When Si(111) terminated with 2/3 H and 1/3 Cl under +1.5% strain is calculated with LDA, the ΔE of the grafting reaction is -0.241 eV per site, the surface ionization potential is 5.21 eV and the electron affinity χs is 4.83 eV.
When ⅔ N + ⅓ Cl on diamond (111) at +1.5% strain is calculated with DFT-PBEsol, the ΔE of the grafting reaction is 1.04 eV per site.
We ran DFT-PBEsol on C-face 3C-SiC(111) terminated with 2/3 ML CN and 1/3 ML P under +1% strain and found that its ΔE of the grafting reaction is 0.215 eV per site.